Calculated properties

Within r2SCAN+rVV10, an O atom (in Cl3H2HfO2Y; bonded to Hf and Y) of the adsorbed product of the step Y-O-H* + HfCl4 → Y-O-HfCl3* + HCl (earlier: YCp3 binds at O-H and loses Cp as CpH, then H2O replaces the grafted group's Cp with OH, releasing CpH (twice)) on hydroxylated α-cristobalite SiO₂(101) (single silanols, 4.9 OH/nm²) (coverage 0.61 per nm²) (remark: one OH had gained or lost an atom beforehand, which the equation doesn't show; the product may have lower forms) is found to have a r(O-Hf) of 1.83 Å, a r(O-Y) of 2.17 Å and a height above the topmost non-hydrogen atom of the adsorbate-free surface of 2.6 Å.
Within r2SCAN+rVV10, a surface O atom (bonded to Hf, and to Hf of the adsorbate; accepting an H bond from O; 0.1 Å above the adsorbate-free surface's top heavy atom) beside the adsorbed product of the step O-H* + Hf(MeCp)2Me(OMe) → O-Hf(MeCp)2(OMe)* + CH4 on hydroxylated (-111) face of monoclinic-phase HfO₂ bearing 2.3 terminal and 2.3 bridging OH groups per square nanometer (coverage 0.76 per nm²) (remark: the product may have lower forms) is found to have a r(O-Hf) of 2.03 Å, a r(O_surf–Hf_ads) of 1.93 Å and a H-to-acceptor distance in the hydrogen bond received from oxygen of 2.05 Å.